Simulation summary

At the r2SCAN level, an O atom (bonded to 1 Ga and 2 Zn; 3.95 Å from the defect) at an O vacancy holding one H (charge -1; as H on metal; the missing O was bonded to 1 In, 1 Ga and 2 Zn; nearest metals Zn at 1.9 Å, Zn at 2.1 Å, In at 2.7 Å, Ga at 2.7 Å and Zn at 3.1 Å) in amorphous InGaZnO4 (remark: not checked against measurements; a learned potential made the glass; metals trap two of the electrons, and in HSE06 such forms are almost never as stable as charge +1; without the cell's charged background, about 0.2 eV higher per unit of positive charge; with the core hole its sign may differ) shows an initial-state ΔBE(O 1s) vs. the O mean in the defect-free film of -0.60 eV and a change in the atom's initial-state O 1s binding energy on introducing the defect of -0.32 eV.